DFT results

compound  case  method  remark  result
bare Ge(100), with buckled dimers (p(2×2))  one impact of a neutral 15 eV Ar atom, incident along the normal, on a line that passes 1.00 Å from Ge 1.6 Å below the top and 1.57 Å from Ge 3.0 Å below the top, slab at 0 K, depths below the host's highest atom, negative above it  r2SCAN molecular dynamics  one trajectory, not a mean  distance from the projectile to its nearest atom (at 44 fs) 1.92 Å; distance from the projectile to its nearest atom (at 56.1 fs) 2.48 Å; distance from the projectile to its nearest atom (at 79.5 fs) 2.43 Å; distance from the projectile to its nearest atom (at 135.7 fs) 2.70 Å; distance from the projectile to its nearest atom (at 180.7 fs) 3.36 Å; distance from the projectile to its nearest atom (at 210.6 fs) 4.04 Å
bare Si(111), with adatoms and rest atoms (2×2)  one impact of a neutral 25 eV Ar atom, incident along the normal, on a line that passes 1.28 Å from Si 1.3 Å below the top and 1.35 Å from Si 1.8 Å below the top, slab at 0 K, depths below the host's highest atom, negative above it  r2SCAN molecular dynamics  one trajectory, not a mean  distance from the projectile to its nearest atom (at 34.5 fs) 1.85 Å; distance from the projectile to its nearest atom (at 45 fs) 2.14 Å; distance from the projectile to its nearest atom (at 87.2 fs) 2.20 Å; distance from the projectile to its nearest atom (at 165.2 fs) 3.27 Å; distance from the projectile to its nearest atom (at 237.2 fs) 3.02 Å; distance from the projectile to its nearest atom (at 288.2 fs) 4.01 Å